{"compound": "slab model of the tetragonal ZrO2 (101) surface (P42/nmc, free-standing, 5 cation layers)", "system": "1 O removed from each face of the 45 Å² slab cell with 2 Cl added for each one, indexed using cell edges of 3.6, 3.6 and 5.2 Å", "method": "r2SCAN+rVV10", "remark": "not checked against measurements", "surface stress along the cell's 7.19 Å edge (positive if tensile) [N/m]": 1.61, "surface stress perpendicular to the cell's 7.19 Å edge (positive if tensile) [N/m]": 2.55, "magnitude of the shear surface stress along the cell's 7.19 Å edge [N/m]": 0.02}